Simulation summary

PBE+U gives monoclinic FeVF8 (P21, no. 4) a magnetic moment of 0.00 μB/atom.
r²SCAN predicts that Cs4P2O7 (Cm) has a magnetic moment of 0.00 μB/atom.
r²SCAN predicts that Ca4EuO5 (P4/nmm) (remark: the magnetic order is undecided) has a magnetic moment of 0.70 μB/atom.
r2SCAN+U gives trigonal Sr3NiNb2O9 (P-3m1, no. 164) a magnetic moment of 0.00 μB/atom.
GGA-PBE predicts that triclinic Y2Mg7S10 (P-1, no. 2) has a magnetic moment of 0.00 μB/atom.
r2SCAN+U+rVV10 gives tetragonal Cs6Fe2Cl7F5 (P4/mmm, no. 123) a magnetic moment of 0.00 μB/atom.
r²SCAN gives Mn2FeH5 (I4mm) a magnetic moment of 0.00 μB/atom.
r²SCAN gives LaAuBiSb (P4/nmm) a magnetic moment of 0.00 μB/atom.
optB86b-vdW predicts that alpha-ZrNBr has a magnetic moment of 0.00 μB/atom.
r2SCAN+rVV10 predicts that monoclinic Hf2SbS5I (C2/m, no. 12) has a magnetic moment of 0.00 μB/atom.
r²SCAN gives K2La2MnTe5 (Cm) a magnetic moment of 0.00 μB/atom.
GGA-PBEsol predicts that LaCoSi (P4/nmm) (remark: the magnetic order is undecided) has a magnetic moment of 0.09 μB/atom.